Computed values

1. (001)-oriented HfP surface (Fm-3m), 10.5 Å slab: LDA (remark: doubtful: it includes the strain energy of another functional's geometry) specific surface energy 1.15 J/m2
2. HfZr2CN2 (Imm2), (010) surface, 4.6 Å film: LDA (remark: doubtful: it includes the strain energy of another functional's geometry) specific surface energy 2.09 J/m2
3. (11-20)-oriented InAl2P2As surface (P3m1), 4.0 Å slab: MACE-MPA-0 (machine-learned potential) specific surface energy 0.57 J/m2
4. Fe3Co (Cmmm), (010) surface, 8.1 Å film: WC (remark: doubtful: it includes the strain energy of another functional's geometry) specific surface energy 2.70 J/m2
5. (11-20)-oriented anti-NiAs-type NbN surface, 4.5 Å slab: PBE specific surface energy 2.46 J/m2
6. (11-20)-oriented delta-WN surface (P-6m2), 7.1 Å slab: PBEsol specific surface energy 2.16 J/m2
7. (010)-oriented PdSeS surface (P2_1/c), 8.5 Å slab: PBEsol specific surface energy 0.62 J/m2
8. L12 PdCu3 (Pm-3m), (111) surface, 8.4 Å film: MACE-MPA-0 (machine-learned potential) specific surface energy 1.28 J/m2
9. Ga2AlSbAs2 (P3m1), (11-20) surface, 4.1 Å film: SevenNet-0 (machine-learned potential) specific surface energy 0.36 J/m2
10. (100)-oriented Bi2O2Se surface (I4/mmm), 3.9 Å slab: PBE specific surface energy 0.30 J/m2
11. CuTiO2 (R-3m), (11-20) surface, 8.7 Å film: PBEsol specific surface energy 1.19 J/m2
12. (100)-oriented HfTiO4 surface (C2/m), 10.2 Å slab: PBE specific surface energy 0.92 J/m2
13. (10-10)-oriented Mg3Zn2CdTe6 surface (P31m), 13.4 Å slab: PBEsol specific surface energy 0.30 J/m2
14. (11-20)-oriented La2ScAlO6 surface (R-3), 11.1 Å slab: PBEsol specific surface energy 1.17 J/m2
15. (10-10)-oriented hexagonal CdSe surface, 7.5 Å slab: PBE (remark: doubtful: it includes the strain energy of another functional's geometry) specific surface energy 0.22 J/m2
16. WMo2C3 (P-6m2), (11-20) surface, 7.2 Å film: MACE-MPA-0 (machine-learned potential) specific surface energy 3.54 J/m2